Formula & Method & Remark & Result \\
\hline
Sb(0001) on HfO$_{2}$(001) (baddeleyite structure) & r2SCAN+rVV10 with HSE06 band edges & - & electron barrier 1.93 eV \\
single-layer MoTe$_{2}$ on a Re(10-10) electrode & r2SCAN+rVV10 with HSE06 band edges & this method failed a lab check: a barrier's change between two contacts, against spectra & electron barrier 0.719 eV; hole barrier 0.657 eV \\
Ni$_{2}$Si–ZnO(000-1) interface & r2SCAN with HSE06 band edges & this method failed its lab check & electron barrier 0.29 eV; hole barrier 2.21 eV \\
SiO$_{2}$(001) (I-42d) contacted by tetragonal Ti$_{5}$Si$_{4}$(001) & r2SCAN+rVV10 with HSE06 band edges & this method failed a lab check: a barrier's change between two metals on one substrate & electron barrier 2.07 eV; hole barrier 5.75 eV \\